formula, symmetry, method, computed smallest valence-to-conduction band separation at the same k-point [eV]
beta-Zr2N2S, -, DFT-r2SCAN, 1.97
Cs2GeBr6, No. 225, r2SCAN+rVV10, 1.06